Simulation summary

monoclinic NiAuIn2 (#12), Pt dopant on a Ni site (next to 2 Au, 6 In and 2 Ni), dopant: Pt, 16.7%
functional: PBEsol
density of states within about 0.4 eV of the Fermi energy: 0.397 states/eV per atom

Ba4ICl7 (Pm)
functional: LDA
average nearest-neighbor distance around Cl (CN = 12): 3.469 Å
average nearest-neighbor distance around I (CN = 12): 3.596 Å

rhombohedral AlGaO3 (#155), neutral O vacancy (site 2 of 2), 40-atom supercell, referenced to the pure elements
functional: PBEsol+D3
remark: doubtful: it includes the strain energy of another functional's geometry
formation enthalpy: 5.2 eV

ScInN2 (R-3m)
functional: PET-OMat-S (machine-learned potential)
Hill shear modulus: 94.38 GPa
Hill Young's modulus EH: 240.3 GPa
second-order elastic constant C11: 342.0 GPa
second-order elastic constant C12: 107.1 GPa
second-order elastic constant C13: 92.45 GPa
second-order elastic constant C33: 320.2 GPa

monoclinic Al4SiO8 (#12)
functional: rigid-ion Morse (force field)
remark: without LO-TO splitting
top zone-centre optical mode: 971 cm⁻¹

orthorhombic MoPt(100) (#51), 11.2 Å thin film
functional: PET-MAD-S 1.6 (machine-learned potential)
γ_surf: 2.5 J/m²

tetragonal Pt2Si (#139)
functional: LDA
density of states within about 0.2 eV of the Fermi energy: 0.253 states/eV per atom
Fermi velocity averaged over the Fermi surface: 10.47 10⁵ m/s

layered α-LiAlO2(11-20), 14.0 Å thin film
functional: PBEsol
CBM depth below vacuum: 2.2 eV